Simulation summary

With DFT-r2SCAN, we obtain for O₆PaPbW (space group P3̄1c) a closest W–O contact distance of 1.97 angstrom, a closest Pa–O contact distance of 2.19 angstrom and a closest Pb–O contact distance of 2.58 angstrom.